{"formula": "CsSrSb", "sg": "P4/nmm", "xc": "PET-OMAD-S (machine-learned potential)", "volume [Å³/atom]": 46.1}
{"formula": "TaNb2Si2", "sg": "P4/mbm", "xc": "SOGGA", "calculated band gap [eV]": 0.00}
{"formula": "Cd2Hg2Se3Te", "sg": "P3m1", "xc": "HSE06", "calculated gap between filled and empty levels [eV]": 0.178}
{"formula": "Si2SeS", "sg": "P1", "xc": "TPSSh", "remark": "doubtful: it includes the strain energy of another functional's geometry", "energy of mixing from SiSe and SiS in the Cmc21 structure [meV/atom]": 0.362}
{"formula": "HfTiRh6", "sg": "P4/mmm", "case": "neutral antisite titanium on the hafnium sublattice, 32-atom cell, from the pure elements", "xc": "r²SCAN", "formation energy [eV]": 0.42}
{"formula": "rhombohedral LaGaO3", "case": "mercury substitutional on gallium, 1 in 6", "xc": "SCAN+rVV10", "remark": "doubtful: it includes the strain energy of another functional's geometry", "substitution energy [eV]": 7.05}
{"formula": "Cu7Zn2", "case": "thin (10-10)-oriented layer, about 12 Å thick", "xc": "HSE06", "density of states within about 0.2 eV of the Fermi level [states/eV per atom]": 0.235}
{"formula": "Mg2Zn3Se4Te", "sg": "R3m", "case": "(11-20) facet, 8.2 Å film", "xc": "WC", "ionization energy [eV]": 5.71}
{"formula": "CaCo2Sn2", "sg": "I4/mmm", "case": "(101) surface, 7.8 Å film", "xc": "r²SCAN", "surface energy [J/m2]": 1.22}
{"formula": "BaZnAl2", "sg": "R-3m", "xc": "PBEsol", "elastic constant C13 [GPa]": 22.92, "elastic constant C33 [GPa]": 64.01, "elastic constant C44 [GPa]": 28.36, "Poisson's ratio (Hill average)": 0.237, "longitudinal speed of sound in a polycrystal [km/s]": 4.319, "transverse speed of sound in a polycrystal [km/s]": 2.536}
{"formula": "Mo2C", "sg": "P-31m", "case": "hafnium substitutional on molybdenum, 1 in 18", "xc": "PBEsol", "density of states within about 0.4 eV of the Fermi level [states/eV per atom]": 0.609}
{"formula": "SrAs2Se4", "sg": "P1", "xc": "HSE06", "calculated band gap [eV]": 1.66}